Calculated properties

Crystal, Symmetry, System, Functional, Remark, Result
N on O's site with added H near the interface of amorphous HfO2 on amorphous In2O3, -, 0.6 Å into the amorphous In2O3 from interface 1, DFT-r2SCAN, one site in one model; includes a wider rearrangement of the stack; not checked against measurements, binding energy (positive if bound) relative to a free H atom (charge +2 before and after) 3.47 eV
"indium zinc oxide (amorphous, 2 In per 1 Zn)", -, "O atom (bonded to 3 In; 2.58 Å from the defect) at an O vacancy holding two H (charge 0; as two H on metals; the missing O was bonded to 4 In; nearest metals In at 1.9 Å, In at 2.1 Å, In at 2.4 Å, In at 2.6 Å and In at 3.4 Å)", DFT-r2SCAN, not checked against measurements; a learned potential made the glass; with the core hole its sign may differ, initial-state O 1s binding-energy shift (relative to its element's mean in the defect-free film) -0.47 eV; initial-state O 1s binding-energy shift (relative to the same atom without the defect) 0.16 eV
aqueous [Ce(C5H7NO4)(H2O)5]⁺ ion, -, "square antiprismatic, doublet, ligand bound by 1 amine N and 2 carboxyl O; ligand, in any protonation state: L-glutamate", ωB97M-V/SMD//B3LYP-D4 with 12 explicit outer waters, -, total intrinsic atomic orbital charge on the outer waters 0.26 e
"W transport along the Σ7 symmetric tilt grain boundary of fcc Rh (boundary plane (321), tilt axis [-111])", -, -, RPBE, the same calculation in r2SCAN missed its lab check, "activation energy including any defect formation (along [-111]) 1.91 eV; activation energy including any defect formation (along [1-45]) 1.91 eV; activation energy in the easiest direction minus the bulk's -1.99 eV; activation energy in the easiest direction minus the bulk's, plus the segregation energy -2.02 eV"
baddeleyite (zirconium oxide), -, "Mg_Zr-N_O complex, charge +2, spin 1/2, on the O site with 3 Zr at a mean 2.09 Å, about C1 symmetry, nucleus: Zr with 7 O at 2.04 to 2.47 Å, 3.54 Å from the atom with the most spin", r2SCAN on HSE06 geometries, -, quadrupole coupling eQVzz/h of ⁹¹Zr -47.6 MHz; net spin on the atom (in its Voronoi cell) 0.004 electrons
wurtzite gallium(III) nitride, "P6_3mc, #186", "B_Ga-Sc_Ga complex, charge +1, spin 1/2, about Cs symmetry, nucleus: Sc with 4 N at 2.05 to 2.16 Å, part of the defect, 3.17 Å from the atom with the most spin", PBEsol on HSE06 geometries, not checked against measurements, quadrupole coupling eQVzz/h of ⁴⁵Sc -10.8 MHz
the reaction H2* → 2 H* on Mo(321) precovered with 7.2 Cl per nm², -, 1.11 nm² cell, rev-vdW-DF2, not checked against measurements, reaction energy (each species adsorbed separately) -0.98 eV
"β-Ga2O3(010), hydroxylated, terminal OH 5.8 nm⁻², bridging OH 5.8 nm⁻²", -, "reaction O-H* + Sn(OMe)4 → O-Sn(OMe)3* + MeOH (first ligand exchange), 1.37 nm² cell", HSE06-D3(BJ)//r2SCAN+rVV10, not checked against measurements, "reaction energy (from the separated reactants to the separated products) -0.85 eV; reaction energy (from the separated reactants to the separated products, at the best site found) -2.79 eV; reaction energy (from the separated reactants to the adsorbed products, before desorption) -2.17 eV; desorption energy of the gaseous product 1.32 eV"
α-cristobalite SiO2(101) at a single-silanol coverage of 4.9 groups/nm², -, "etch step (*CH2)Si(CH3)3 + H2O(g) → *CH3 + Si(CH3)3(OH)(g) (H2O breaking the last Si-C back bond), 1.63 nm² cell", transition-state theory on r2SCAN+rVV10, this method missed its lab check on barriers, "log10 of the rate of crossing the barrier in s⁻¹ (from the gas at 1 Torr, per free site, 25 °C) -22.8; log10 of the rate of crossing the barrier in s⁻¹ (from the gas at 1 Torr, per free site, 250 °C) -12.7; log10 of the rate of crossing the barrier in s⁻¹ (from the gas at 1 Torr, per free site, 600 °C) -7.2; log10 of the rate constant of crossing the barrier in s⁻¹ (from the adsorbed state, 25 °C) -22.3; log10 of the rate constant of crossing the barrier in s⁻¹ (from the adsorbed state, 250 °C) -7.8; log10 of the rate constant of crossing the barrier in s⁻¹ (from the adsorbed state, 600 °C) -0.1"
"indium zinc oxide (amorphous, 1 In per 2 Zn)", -, "O atom (bonded to 4 Zn; 2.99 Å from the defect) at an O vacancy holding one H (charge +1; as H on metal; the missing O was bonded to 2 In and 2 Zn; nearest metals Zn at 2.0 Å, In at 2.1 Å, Zn at 2.1 Å, In at 2.5 Å and Zn at 2.9 Å)", LAK on r2SCAN geometries, such values missed their lab check; a learned potential made the glass, quadrupole coupling C_Q of ¹⁷O 2.55 MHz
stibnite antimony(III) sulfide, -, Ru_i center, DFT-HSE06, a lower state may be missing; less sure for a partly filled d or f shell; a charge may not be stable; an unsure finite-size correction; this method missed its lab check, transition level above valence band (+6/+3) 0.16 eV; transition level below conduction band (+6/+3) 1.68 eV
solid Cd(diglyme)(hfac)2, -, "molecular crystal, space group P-1, 4 formula units per primitive cell", r2SCAN+rVV10//rev-vdW-DF2, the same calculation in rev-vdW-DF2 missed its lab check on differences between like compounds, static sublimation energy (no vibrations) 160.2 kJ/mol; sublimation enthalpy at 298 K 154.1 kJ/mol
O_i point defect near the interface of a-Al2O3 on a-SiO2, -, "5.5 Å into the amorphous Al2O3 from interface 2, bonded to 1 O at charge +2, bonded to 2 Al at charge -2", DFT-HSE06, one site in one model; the glass itself may hold the carrier; includes a wider rearrangement of the stack; not converged with the cell's size; an unsure charge correction; this method missed its lab check, transition level above valence band of amorphous Al2O3 (+2/+1) 0.30 eV; transition level below conduction band of amorphous Al2O3 (+2/+1) 5.14 eV; transition level above valence band of amorphous SiO2 (+2/+1) 0.79 eV; transition level below conduction band of amorphous SiO2 (+2/+1) 6.68 eV
HfSiO4, I41/amd, "Ti on Hf's site next to a vacancy of Si, charge -3, spin 1/2, about Cs symmetry, nucleus: O with 2 Hf at 1.92 to 1.97 Å, 2.6 Å from the atom with the most spin", r2SCAN on HSE06 geometries, -, quadrupole coupling eQVzz/h of ¹⁷O 1.99 MHz; net spin on the atom (in its Voronoi cell) 0.024 electrons
R3m InGaZnO4 with Sc substituted for 6.25% of the Zn atoms (7.7×10²⁰ cm⁻³), -, "crystal with Ga and Zn in separate layers, periodic array of neutral dopants, at the undoped r2SCAN lattice, no spin-orbit coupling", DFT-r2SCAN, not checked against measurements, Fermi level above the conduction band edge (undoped host with as many electrons in rigid bands) 1.000 eV; density of states at the Fermi level (undoped host with as many electrons in rigid bands) 1.5e+21 per eV per cm³
hydroxylated anatase TiO2(001) with 4.7 terminal OH/nm², -, "reaction OH* + MeOH → OMe* + H2O (surface group's replacement), 1.28 nm² cell", ωB97M-V//r2SCAN+rVV10, not checked against measurements, "adsorption energy before reaction (negative if bound) -0.72 eV; reaction energy (from the separated reactants to the separated products) -0.19 eV; reaction energy (from the separated reactants to the adsorbed products, before desorption) -0.56 eV; desorption energy of the gaseous product 0.37 eV"
splitting of surface-bound SiH3CH3 into surface-bound SiH2CH3 and H on the Ni/Si-terminated (111) face of NiSi already carrying 2.6 adsorbed silicon atoms per square nanometer, -, 1.16 nm² cell, rev-vdW-DF2, not checked against measurements, reaction energy (each species adsorbed separately) -0.75 eV
beta-silicon nitride, -, "Ga_Si center, neutral, 1 unpaired electron, 1e20 defects/cm³", HSE06 (partly with r2SCAN force constants) + T-matrix and Boltzmann transport, the same calculation in r2SCAN missed its lab check; leaves out scattering by the defect's spin or reorientation; this method makes the pure crystal's conductivity far too high, mean phonon-defect scattering rate from the force-constant change alone (2 THz) 0.63 ns⁻¹; mean phonon-defect scattering rate from the force-constant change alone (3 THz) 7.9 ns⁻¹; mean phonon-defect scattering rate from the force-constant change alone (4 THz) 12 ns⁻¹; mean phonon-defect scattering rate from the force-constant change alone (6 THz) 95 ns⁻¹; mean phonon-defect scattering rate from the force-constant change alone (8 THz) 150 ns⁻¹; mean phonon-defect scattering rate from the force-constant change alone (12 THz) 120 ns⁻¹
vtms adsorbed on Al/Cu-terminated η2-CuAl(001) (axes b < c < a), -, "vtms: vinyltrimethylsilane, SiC5H12", RPBE//rev-vdW-DF2, the same calculation in rev-vdW-DF2 missed its lab check on binding energies, harmonic free energy of adsorption at 10 Pa (200 °C) 0.70 eV; harmonic free energy of adsorption at 10 Pa (300 °C) 0.99 eV; harmonic free energy of adsorption at 10 Pa (400 °C) 1.27 eV
wurtzite aluminum nitride, "P6_3mc, #186", "B_Al-C_N complex, charge 0, spin 1/2, about C1 symmetry, nucleus: Al with 3 N at 1.87 to 1.90 Å and 1 C at 2.00 Å, 2.0 Å from the atom with the most spin", DD-PBE0 on HSE06 geometries, the isotropic part lacks core polarization, isotropic ²⁷Al hyperfine coupling a -21.0 MHz; axial ²⁷Al hyperfine coupling b (A∥ = a + 2b) 2.48 MHz
a single Mo adatom at an A step (with a square microfacet) of Al(111), -, -, transition-state theory on RPBE with r2SCAN+rVV10's prefactor, "the same calculation in r2SCAN+rVV10 missed its lab check on barriers; the adatom is metastable, as it's lower once it enters or rearranges the surface", rate per path of hopping on the terrace (25 °C) 1e+09 s⁻¹; rate per path of hopping on the terrace (100 °C) 5.2e+09 s⁻¹; rate per path of hopping on the terrace (250 °C) 3.4e+10 s⁻¹; rate per path of hopping on the terrace (400 °C) 9.8e+10 s⁻¹
V_O with 2 added F near the a-HfO2/a-Al2O3 interface, -, 0.1 Å into the amorphous Al2O3 from interface 1, DFT-HSE06, one site in one model; a metastable level; includes a wider rearrangement of the stack; its depth differs with its charge; this method missed its lab check, transition level above valence band of amorphous HfO2 (+1/0) 1.11 eV
reaction RuCp2* → Ru(cyclo[CCHCHCHCH])(Cp)* + H* on Ru(10-15) precovered with 8.9 O per nm², -, 1.69 nm² cell, harmonic transition-state theory on r2SCAN+rVV10//rev-vdW-DF2, "the same calculation in rev-vdW-DF2 missed its lab check on clean surfaces' barriers; the layer has a lower arrangement that the search missed; the layer rearranges into a higher form than its reference, and a lower one may exist; the search may have missed a lower arrangement of the layer; may be too fast, as any rise to the separated fragments isn't counted", "log10 of the reaction probability per collision from the gas (300 °C, if the layer doesn't block it) 0.0"
gas-phase abstraction Ti(N(CH3)2)3Cp + CH3 → Ti(CH3NCH2)(N(CH3)2)2Cp + CH4, -, -, r2SCAN-D4//ωB97X-D3(BJ), the same calculation in ωB97M-V missed its lab check on transition metals' reaction enthalpies, reaction enthalpy at 298 K -66.4 kJ/mol
m-ZrO2(010) with TiN(001) top and bottom electrodes and 5.5 additional O atoms per nm², -, "O atom (bonded to 1 B at 1.35 Å, 1 Zr at 1.97 Å and 1 Ti at 2.13 Å; bonded to the added B; 1.7 Å into the monoclinic ZrO2(010) from the electrode's outer plane) at interstitial B (1.2 Å outside the electrode's outer plane) in a stack", PBEsol ΔSCF on r2SCAN geometries, atoms' shifts narrowly missed their lab check; one small model of the interface; includes a wider rearrangement of the stack; the oxide's binding energies are probably too high, "core-level O 1s binding energy (from the Fermi level, calibrated to one measured line) 531.66 eV"
P on Si's site with added H near the interface of nitrided SiO2 on the polar faces of 4H-SiC, -, "0.7 Å into the 4H-SiC from interface 1, the Si face, (0001), of 4H-SiC against nitrided SiO2", HISS, one site in one model; a metastable level in HSE06; its depth differs with its charge; the same calculation in HSE06 missed its lab check, transition level above valence band of 4H-SiC (+2/+1) 2.35 eV; transition level above valence band of 4H-SiC (+1/0) 0.36 eV
amorphous In-Ga-Zn oxide (In:Ga:Zn = 1:4:1), -, "Ga atom (bonded to 4 O; 3.21 Å from the defect) at interstitial H (charge -1; as a hydroxyl; nearest metals Zn at 2.4 Å, Ga at 2.5 Å, In at 2.6 Å, Zn at 2.7 Å and Zn at 2.7 Å)", LAK on r2SCAN geometries, "such values missed their lab check; a learned potential made the glass; it may ionize in a larger cell; metals trap two of the electrons, and in HSE06 such forms are almost never as stable as charge +1; the sign means little, as η is near 1", quadrupole coupling C_Q of ⁷¹Ga 13.2 MHz
pristine monoclinic HfO2(-111), -, "C atom (in C6H18N3Sn; bonded to 3 H and N; C-N 1.47 Å; one of 5 alike) of the adsorbed product of the step Sn(NMe2)4 → Sn(NMe2)3* + NMe2*, coverage 0.76 per nm²", r2SCAN on r2SCAN+rVV10 geometries, the product may have lower forms, "Bader charge of C (ground state) 0.29 e; Bader charge of C (with the core hole, counting its charge) -0.79 e; adsorbate's gain of Bader electrons with the core hole (which overstates the charge transfer) 0.15; range of the initial-state C 1s shifts over the like atoms (highest less lowest) 0.17 eV"
"InGaZnO4 (amorphous, low density, 4.75 g/cm³)", -, "In atom (neighbours O at 2.11, 2.21, 2.23, 2.24 and 2.26 Å; nearest metal Zn at 2.96 Å; 1.99 Å from the defect) at an O vacancy holding one H (charge 0; as H on metal; the missing O was bonded to 3 In; nearest metals In at 1.8 Å, In at 2.0 Å, In at 2.2 Å, Zn at 3.1 Å and Zn at 3.3 Å)", DFT-r2SCAN, not checked against measurements; a learned potential made the glass; it may ionize in a larger cell; this method's Ga and In couplings were 30 to 70% too small in two measured radicals; the isotropic part lacks core polarization; this form is never the stable one in HSE06, isotropic ¹¹⁵In hyperfine coupling 1575 MHz; principal ¹¹⁵In hyperfine value (smallest in size) 1526 MHz; principal ¹¹⁵In hyperfine value (middle in size) 1531 MHz; principal ¹¹⁵In hyperfine value (largest in size) 1666 MHz
interstitial Au in a-SiN:H with 20 at.% H, -, "charge +1, mean over cells' lowest sites", DFT-r2SCAN, this method missed its lab check; the glass is a bond-switching model; the guest binds to a flaw of the glass in some cells, distance from Au to its nearest atom 2.11 Å
As-substituted zinc blende Al0.67Sc0.33N (4.17% of anion sites), -, "stress-free, one quasi-random Al32Sc16N46As2 cell", DFT-r2SCAN, not checked against measurements, energy relative to the wurtzite phase 102.7 meV per formula unit
c-boron nitride, -, "B_N center, charge -1, spin 1/2, about C3v symmetry, nucleus: N with 4 B at 1.56 Å, 5.18 Å from the atom with the most spin, mean of 3 alike", DD-PBE0 on HSE06 geometries, -, isotropic ¹⁴N hyperfine coupling a 1.08 MHz; axial ¹⁴N hyperfine coupling b (A∥ = a + 2b) 0.28 MHz; quadrupole coupling eQVzz/h of ¹⁴N -0.04 MHz; net spin on the atom (in its Voronoi cell) 0.004 electrons